First-principles data

Mo3 Se1 Te3 (space group R-3) | r²SCAN+rVV10 | B_0: 38 GPa